Computed values

Ir(100) deposited on cubic C(110), fit 3 / r²SCAN+rVV10 (remark: this method failed a lab check: work of separation) / work of interfacial separation: 5.42 J/m²
Pnma Ni3B(001) on Pmc21 AlGaN2(010) [wurtzite (10-10)] / r²SCAN+rVV10 with HSE06 band edges (remark: this method failed a lab check: a barrier's change between two metals on one substrate) / electron Schottky barrier: 1.78 eV / hole Schottky barrier: 2.61 eV
ZrSe2 on SiH / r²SCAN+rVV10 / E_bind: 8.71 meV Å⁻² / interlayer spacing: 2.71 Å / interface dipole potential step: 0.0416 eV
Cr2AlC(0001) deposited on hexagonal Si3N4(0001) / r²SCAN+rVV10 / shortest interatomic distance across the interface: 2.04 Å / interfacial dipole energy: -0.291 eV
Ti4W2O in Fd-3m, #227, partner: Mg(0001) / r²SCAN+rVV10 / interfacial adhesion work W_adh with Mg(0001) at the r²SCAN+rVV10 level: 2.39 J/m²
4H SiC(11-20) on c-BN(100) / r²SCAN+rVV10 with HSE06 band edges / VBO (film relative to the substrate): 0.211 eV / CBO (film relative to the substrate): -2.44 eV
P42/mnm RuO2(100) on P42/nmc ZrO2(100) / r²SCAN+rVV10 with HSE06 band edges (remark: this method failed a lab check: a barrier's change between two metals on one substrate) / electron Schottky barrier: 3.28 eV / hole Schottky barrier: 2.41 eV
Re(0001) on a Mo-terminated MoC(0001) substrate / r²SCAN+rVV10 / work of separation (WoS): 5.39 J/m² / work of adhesion (limited to the metal's work of cohesion): 5.39 J/m² / contact angle (CA): 47.2 degrees / interfacial separation: 2.31 Å
MoN on ZnS(110) / r²SCAN with HSE06 band edges (remark: this method failed a lab check: a barrier's change between two contacts on one III–V crystal; this method failed a lab check: a barrier's change between two nitrides or other such compounds on Si or Ge) / electron Schottky barrier: 1.36 eV / hole Schottky barrier: 2.00 eV
MoP(10-10) deposited on AlN(10-10) / r²SCAN+rVV10 / shortest interatomic distance across the interface: 1.81 Å / interfacial dipole energy: 2.29 eV
B(01-12) on tetragonal HfO2(001) / r²SCAN+rVV10 with HSE06 band edges / VBO (film relative to the substrate): 4.35 eV / CBO (film relative to the substrate): 0.0983 eV
R-3 MgTiO3(0001) on P63/mmc MoS2(0001) / r²SCAN+rVV10 with HSE06 band edges / VBO (film relative to the substrate): -0.177 eV / CBO (film relative to the substrate): 3.64 eV
P21/m V2O5(001) on P42/nmc HfO2(101) / r²SCAN+rVV10 with HSE06 band edges / VBO (film relative to the substrate): -1.48 eV / CBO (film relative to the substrate): -4.95 eV
4H-SiC–a-Ca0.6Si0.4O1.02N0.25 interface / r²SCAN with hybrid band edges (remark: a learned potential made the glass) / VBO (semiconductor relative to the insulator): 1.38 eV
Y3Pa4C10 in C2/m, #12 / r2SCAN meta-GGA / density: 8.47 g/cm3 / energy relative to the most stable decomposition products: 65 meV per atom / cohesion energy: 7.13 eV/atom / Fermi-level density of states: 0.48 per eV per atom
Hf5ZnB8 in P-6m2 / r2SCAN meta-GGA / density: 10.99 g/cm3 / energy relative to the most stable decomposition products: 36 meV per atom / cohesion energy: 6.83 eV/atom / Fermi-level density of states: 0.17 per eV per atom
β-Al0.25In0.25Ga1.5O3/β-AlIn0.5Ga0.5O3 heterojunction, coherently strained to (001)-oriented β-Al0.25In0.25Ga1.5O3 / a dielectric-dependent hybrid + SOC (remark: this method failed a lab check: barrier for holes) / VBO (first layer relative to the second layer): 0.0422 eV
NaCl(110) on LaGaO3(001), fit 2 / r²SCAN+rVV10 with HSE06 band edges / VBO (film relative to the substrate): -0.0852 eV / CBO (film relative to the substrate): 1.10 eV
Pm-3m KZnF3(100) on Pmna PdP2O6(210) / r²SCAN+rVV10 with HSE06 band edges / VBO (film relative to the substrate): -1.34 eV / CBO (film relative to the substrate): 1.08 eV
Pm-3m KMgF3(100) on P63mc ZnS(10-10) [4H polytype] / r²SCAN+rVV10 / work of interfacial separation: 0.525 J/m² / shortest interatomic distance across the interface: 2.00 Å / interfacial dipole energy: -0.941 eV
Fm-3m NaCl(100) on R-3m RbPrSe2(10-14) / r²SCAN+rVV10 / work of interfacial separation: 0.312 J/m² / shortest interatomic distance across the interface: 2.99 Å / interfacial dipole energy: -0.0355 eV
Mg(0001) deposited on Ni3C(10-14) / r²SCAN+rVV10 / work of interfacial separation: 2.98 J/m² / shortest interatomic distance across the interface: 2.42 Å / contact potential difference: -0.515 eV
In0.8125Ga0.1875As0.875Sb0.125/In0.75Al0.25As0.875Sb0.125 heterojunction, coherently strained to (001)-oriented InAs / HSE06 + SOC / CBO (second layer relative to the first layer): 0.284 eV / VBO (first layer relative to the second layer): 0.0910 eV / computed band gap Eg of the first layer: 0.177 eV / computed band gap Eg of the second layer: 0.552 eV
P63/mmc InSe(0001) on R-3m CdCl2(0001) / r²SCAN+rVV10 with HSE06 band edges / VBO (film relative to the substrate): 3.21 eV / CBO (film relative to the substrate): -0.534 eV
CuBeAlSi2S7 in P31, #144 / r²SCAN, harmonic / r2SCAN wavenumber of the lowest Γ-point optical phonon (negative when imaginary): 45 cm-1 / highest optical phonon frequency at the Gamma point calculated with r2SCAN without LO/TO splitting: 632 cm-1 / lowest r2SCAN vibrational frequency among modes that double the unit cell (negative for an imaginary mode): 25 cm-1 / frequency of the leading phonon instability in r²SCAN (negative, 0 if no mode is unstable): 0 cm-1 / ω_max (r2SCAN): 636 cm-1 / avg. phonon freq. (DFT, r2SCAN): 298 cm-1
BaF2(111) deposited on PbSe(100), fit 4 / r²SCAN+rVV10 / work of interfacial separation: 0.326 J/m² / shortest interatomic distance across the interface: 2.77 Å / interfacial dipole energy: -0.291 eV
Hf6PtAlSb in P-6, (10-11) surface / r2SCAN meta-GGA / surface formation energy: 1.98 J/m²
Y2Ti2Cu2O in I4/mmm, #139 / r2SCAN meta-GGA (remark: the crystal is unstable) / energy released on reaction with solid magnesium: 0.55 eV per Mg atom
CaO(100) deposited on SrCN2(11-20) / r²SCAN+rVV10 / work of interfacial separation: 0.676 J/m² / shortest interatomic distance across the interface: 2.49 Å / interfacial dipole energy: 0.000297 eV
MoTe2/TiNBr vdW heterojunction / HSE06 with r²SCAN's spin-orbit shift (remark: unreliable, as it has next to no gap) / computed band gap Eg of the bottom layer: 1.60 eV / computed band gap Eg of the top layer: 1.37 eV
Al(100) deposited on CdZnTe2(001) [zincblende (100)] / r²SCAN+rVV10 (remark: this method failed a lab check: work of separation) / work of interfacial separation: 0.590 J/m²
Fm-3m ThP(100) on Fd-3m Si(100) / r²SCAN+rVV10 / shortest interatomic distance across the interface: 2.36 Å / interfacial dipole energy: -1.66 eV